| crystal | space group | system | functional | remark | result | expt. |
|---|---|---|---|---|---|---|
| Au2AgSb (gold silver antimonide) | P4/mmm, no. 123 | - | PET-OMat-S (machine-learned potential) | without LO-TO splitting | highest Γ-point phonon frequency 119 cm^-1 | - |
| intermetallic Co7SnAl4 | P-3m1, no. 164 | - | HSEsol | doubtful | average volume per atom 12 Å³ per atom | - |
| In5Ga3P8 (indium gallium phosphide) | C2/m, no. 12 | - | MACE-MPA-0 (machine-learned potential) | - | average volume per atom 19 Å³ per atom | - |
| L12 FePt3 | - | pressurized to 5 GPa | r2SCAN meta-GGA | not the ground state | N(E) within ~0.2 eV of E_F 0.752 states/eV per atom; mean Fermi velocity ⟨v_F⟩ 4.242 10⁵ m/s; spin polarization P close to the Fermi level -26.47 %; largest on-site spin moment 3.488 μB | FePt3 (Cu3Au type, Pm-3m) at ambient pressure: ordered moment = 3.3 μB (for Fe, 0 K, saturation moment) |
| intermetallic CrAu2 | I4/mmm, no. 139 | +1.2% uniaxial deformation along [001] | r²SCAN+rVV10 | - | N(E) within ~0.4 eV of E_F 0.504 states/eV per atom; largest on-site spin moment 3.768 μB; atomic orbital magnetic moment (most magnetic element) -0.040 μB; E_strained − E_unstrained 1.062 meV per atom; applied uniaxial stress (σ > 0 for tension) 1.719 GPa | - |
| D022 TaPd3 | I4/mmm, no. 139 | pressurized to 20 GPa | r2SCAN meta-GGA | - | ΔV/V -6.971 % | - |
| Sn6SSeTe4 | Cm, no. 8 | fixed Zn6SSeTe4 cell | DFT (PBEsol) | - | N(E) within ~0.4 eV of E_F 0.366 states/eV per atom | - |
| SnHg5Se3TeS2 | Cm, no. 8 | - | DFT (PBEsol) | - | calculated energy gap 0.0 eV | - |
| Zr2CoNiSi2 (zirconium cobalt nickel silicide) | C2/m, no. 12 | - | PET-OMat-S (machine-learned potential) | - | bulk modulus B 158 GPa | - |
| Sn2Ge9Si5 | R3m, no. 160 | - | PET-OMat-S (machine-learned potential) | - | bulk modulus B 60 GPa | - |
| intermetallic Nb3Cr2 | P4/mmm, no. 123 | - | DFT (PBEsol) | - | average volume per atom 15 Å³ per atom | - |
| Al3B5N5As3 | P3m1 | - | r²SCAN+rVV10 | - | N(E) within ~0.4 eV of E_F 0.272 states/eV per atom | - |